First-principles data

tetragonal Cd2InLiSe4 [I-42m, no. 121], -1.5% (001) biaxial strain; HSE06; a-axis lattice constant 5.988 Å; c-axis lattice parameter 12.22 Å; calculated density 5.021 g/cc; mean nearest-neighbor separation 2.578 Å; minimum first-shell coordination distance d_min of Li 2.546 Å; maximum distance from Li to its first-shell neighbors 2.546 Å
hexagonal CCo2Sc [P6_222, no. 180], at p = 10 GPa; r²SCAN; a-axis lattice constant 4.643 Å; c-axis lattice parameter 6.929 Å; calculated density 6.733 g/cc; mean nearest-neighbor separation 2.025 Å; minimum first-shell coordination distance d_min of C 1.836 Å; maximum distance from C to its first-shell neighbors 1.836 Å
Nb2AlC MAX phase [P63/mmc], +1.2% uniaxial strain along [11-20]; r²SCAN; a-axis lattice constant 3.107 Å; c-axis lattice parameter 13.88 Å; calculated density 6.389 g/cc; mean nearest-neighbor separation 2.351 Å; minimum first-shell coordination distance d_min of C 2.180 Å; maximum distance from C to its first-shell neighbors 2.192 Å; vs lab value: unstrained Nb2AlC (P63/mmc): a = 3.107, c = 13.888 Å (polycrystal, aluminium-poor samples), density = 6.34 g/cm³ (polycrystal)
tetragonal Al2Ga2InP5 [I-4m2, no. 119], -3% (001) biaxial strain; PBEsol; a-axis lattice constant 3.796 Å; c-axis lattice parameter 28.54 Å; calculated density 3.739 g/cc; mean nearest-neighbor separation 2.358 Å; minimum first-shell coordination distance d_min of Al 2.352 Å; maximum distance from Al to its first-shell neighbors 2.354 Å
orthorhombic AgCuNi12Zn2 [Cmmm, no. 65], -1.5% (001) biaxial strain; PBEsol; a-axis lattice constant 6.890 Å; cell parameter along the b axis 9.952 Å; c-axis lattice parameter 5.098 Å; calculated density 9.562 g/cc; mean nearest-neighbor separation 2.416 Å; minimum first-shell coordination distance d_min of Ni 2.384 Å
CsCl-type AlIr, at p = 16 GPa; r²SCAN; a-axis lattice constant 2.939 Å; calculated density 14.34 g/cc; mean nearest-neighbor separation 2.545 Å; minimum first-shell coordination distance d_min of Ir 2.545 Å; maximum distance from Ir to its first-shell neighbors 2.545 Å; ΔV/V -5.418 %; vs lab value: AlIr (CsCl type, Pm-3m) at ambient pressure: a = 2.983 Å; AlIr (Pm-3m) at ambient pressure: density = 13.709 g/cm³ (X-ray)
orthorhombic AlIrMnNi [Pmmm, no. 47]; PBEsol; a-axis lattice constant 3.204 Å; cell parameter along the b axis 3.954 Å; c-axis lattice parameter 4.023 Å; calculated density 10.84 g/cc; mean nearest-neighbor separation 2.544 Å
Cd3GeS3Te [Amm2]; HSE06; a-axis lattice constant 4.164 Å; cell parameter along the b axis 9.414 Å; c-axis lattice parameter 10.80 Å; calculated density 4.970 g/cc; mean nearest-neighbor separation 2.587 Å; minimum first-shell coordination distance d_min of Te 2.788 Å
tetragonal Ag2F8RhSr [I-4m2, no. 119]; r²SCAN; a-axis lattice constant 5.501 Å; c-axis lattice parameter 10.79 Å; calculated density 5.677 g/cc; mean nearest-neighbor separation 2.207 Å; minimum first-shell coordination distance d_min of Sr 2.468 Å; maximum distance from Sr to its first-shell neighbors 2.468 Å
Ti5Nb [Amm2]; r²SCAN; a-axis lattice constant 4.440 Å; cell parameter along the b axis 3.252 Å; c-axis lattice parameter 14.50 Å; calculated density 5.270 g/cc; mean nearest-neighbor separation 2.802 Å
monoclinic Ag5V [P2/m, no. 10], at p = 3 GPa; r²SCAN; a-axis lattice constant 4.120 Å; cell parameter along the b axis 4.029 Å; c-axis lattice parameter 6.394 Å; calculated density 9.755 g/cc; mean nearest-neighbor separation 2.843 Å; minimum first-shell coordination distance d_min of V 2.846 Å
trigonal Sb4Se7Sn [P-3m1, no. 164]; rev-vdW-DF2; a-axis lattice constant 4.090 Å; c-axis lattice parameter 22.42 Å; calculated density 5.922 g/cc; mean nearest-neighbor separation 2.878 Å